{"formula": "AlCu3", "sg": "Immm, No. 71", "xc": "vdW-DF3-opt2", "average DOS within approximately ±0.4 eV of the Fermi level [states/eV per atom]": 0.267}
{"formula": "ZrSnSe4", "sg": "Cmc21", "case": "sheet, 3 layers", "xc": "HSE12s", "calculated direct gap Eg,dir [eV]": 1.202}
{"formula": "AsIn5NP2Sb", "sg": "Pm, No. 6", "xc": "DFT (PBEsol)", "average DOS within approximately ±0.4 eV of the Fermi level [states/eV per atom]": 0.097, "mixing energy relative to In5NAs3Sb and In5NP3Sb in the R3m structure [meV atom⁻¹]": 2.123}
{"formula": "Fe7Ni6Pt", "sg": "P4/mmm, No. 123", "xc": "AM05", "average DOS within approximately ±0.4 eV of the Fermi level [states/eV per atom]": 0.823, "spin polarization around the Fermi energy [%]": -39.03, "highest spin moment of any atom [μB]": 2.598}